Computed values

compound  case  functional  remark  energy of reaction per attached molecule starting from the unfunctionalised substrate and the gas (negative if downhill) [eV]  area-normalized reaction energy with respect to the uncoated substrate and the vapor (negative values favorable) [eV/nm²]
adsorbate-free wurtzite-structure ZnO(10-10)  ordered monolayer of the thiol C11H24OS (R-SH → RS* + H*, R = 11-hydroxyundecyl, H* on a surface anion), Γ = 3.98 molecules nm⁻², 2/cell  rev-vdW-DF2  not checked against measurements  -2.76  -11.0